DFT results

crystal	space group	method	result
NiFe5O8	#12	r²SCAN+U	nearest-neighbour Fe–O distance 1.88 Å; nearest-neighbour Ni–O distance 2.07 Å
LiTlZnBr4	#11	r²SCAN+rVV10	nearest-neighbour Zn–Br distance 2.37 Å; nearest-neighbour Li–Br distance 2.53 Å; nearest-neighbour Tl–Br distance 3.32 Å
Nb2IrGa3	#194	r²SCAN	first-neighbor distance r(Ga–Ga) 2.49 Å; nearest-neighbour Ir–Ga distance 2.52 Å; first-neighbor distance r(Nb–Nb) 2.82 Å
Zr3Ir	#63	r²SCAN	nearest-neighbour Zr–Ir distance 2.69 Å
FePt2Cd	#123	r²SCAN	nearest-neighbour Fe–Pt distance 2.62 Å; first-neighbor distance r(Cd–Cd) 2.89 Å
HfSn(BO3)2	#148	r²SCAN	nearest-neighbour B–O distance 1.37 Å; nearest-neighbour Hf–O distance 2.08 Å; nearest-neighbour Sn–O distance 2.55 Å
Hf3VTe8	#166	r²SCAN+rVV10	nearest-neighbour V–Te distance 2.79 Å; nearest-neighbour Hf–Te distance 2.86 Å
gamma-Cu9Al4	-	r²SCAN	nearest-neighbour Cu–Al distance 2.44 Å; first-neighbor distance r(Cu–Cu) 2.45 Å
Ra2Cu(OH)6	#14	r²SCAN	nearest-neighbour O–H distance 0.97 Å; nearest-neighbour Cu–O distance 1.95 Å; nearest-neighbour Ra–O distance 2.74 Å
KCeP4O12	#14	r²SCAN+U	nearest-neighbour P–O distance 1.49 Å; nearest-neighbour Ce–O distance 2.45 Å; nearest-neighbour K–O distance 2.67 Å
Ra2Cd2P3	#12	r²SCAN+rVV10	first-neighbor distance r(P–P) 2.27 Å; nearest-neighbour Cd–P distance 2.64 Å; nearest-neighbour Ra–P distance 3.27 Å
Ti2Co2Ga	P4/mbm	r²SCAN	nearest-neighbour Ti–Co distance 2.42 Å; nearest-neighbour Co–Ga distance 2.64 Å
Ce2In	P63/mmc	r²SCAN	nearest-neighbour Ce–In distance 3.22 Å; first-neighbor distance r(Ce–Ce) 3.38 Å
VNi3Pt4	#139	r²SCAN	nearest-neighbour Ni–Pt distance 2.62 Å; nearest-neighbour V–Pt distance 2.63 Å
DyCuCd	#189	r²SCAN	nearest-neighbour Cu–Cd distance 2.68 Å; nearest-neighbour Dy–Cu distance 2.96 Å
LaYCo4P4	P4/mmm	r²SCAN	nearest-neighbour Co–P distance 2.21 Å; nearest-neighbour Y–P distance 2.98 Å; nearest-neighbour La–P distance 3.15 Å
MgGaBr3	#62	r²SCAN+rVV10	nearest-neighbour Mg–Br distance 2.61 Å; nearest-neighbour Ga–Br distance 2.87 Å
LaAgSi	#194	r²SCAN	nearest-neighbour Ag–Si distance 2.58 Å; nearest-neighbour La–Ag distance 3.30 Å
Sr4Pd4Si3	C2/c	r²SCAN	nearest-neighbour Pd–Si distance 2.45 Å; nearest-neighbour Sr–Pd distance 2.99 Å
C8H4FNO2	P21/c	r²SCAN+rVV10	nearest-neighbour H–N distance 1.03 Å; nearest-neighbour C–H distance 1.08 Å; nearest-neighbour C–O distance 1.21 Å; nearest-neighbour C–F distance 1.34 Å; first-neighbor distance r(C–C) 1.38 Å
USI3	#74	r²SCAN+rVV10	nearest-neighbour U–S distance 2.56 Å; nearest-neighbour U–I distance 2.87 Å
Ba2Ag2CuZnF14	#15	r²SCAN	nearest-neighbour Cu–F distance 1.89 Å; nearest-neighbour Zn–F distance 1.98 Å; nearest-neighbour Ag–F distance 2.06 Å; nearest-neighbour Ba–F distance 2.65 Å
Na2LiRuF6	#14	r²SCAN	nearest-neighbour Li–F distance 1.98 Å; nearest-neighbour Ru–F distance 1.98 Å; nearest-neighbour Na–F distance 2.28 Å
K2AgVS4	#70	r²SCAN+rVV10	nearest-neighbour V–S distance 2.17 Å; nearest-neighbour Ag–S distance 2.50 Å; nearest-neighbour K–S distance 3.23 Å
LaMgON	#26	r²SCAN	nearest-neighbour Mg–O distance 1.99 Å; nearest-neighbour Mg–N distance 2.17 Å; nearest-neighbour La–O distance 2.33 Å
TiMnPt2	#47	r²SCAN	nearest-neighbour Mn–Pt distance 2.73 Å; nearest-neighbour Ti–Pt distance 2.75 Å
Ti2PdGe2	#12	r²SCAN	first-neighbor distance r(Ge–Ge) 2.40 Å; nearest-neighbour Pd–Ge distance 2.40 Å; nearest-neighbour Ti–Ge distance 2.63 Å
Ta4NbRh	#65	r²SCAN	nearest-neighbour Ta–Nb distance 2.79 Å; nearest-neighbour Ta–Rh distance 2.79 Å
ZrTi4Pd5	#123	r²SCAN	nearest-neighbour Ti–Pd distance 2.74 Å; first-neighbor distance r(Zr–Zr) 2.88 Å
La2AuZn2	#12	r²SCAN	first-neighbor distance r(Zn–Zn) 2.51 Å; nearest-neighbour Au–Zn distance 2.69 Å; nearest-neighbour La–Zn distance 3.08 Å; nearest-neighbour La–Au distance 3.11 Å
Ca10Al6Ge9	#166	r²SCAN	nearest-neighbour Al–Ge distance 2.50 Å; nearest-neighbour Ca–Ge distance 2.89 Å
Cu5Zn2	#15	r²SCAN	nearest-neighbour Cu–Zn distance 2.52 Å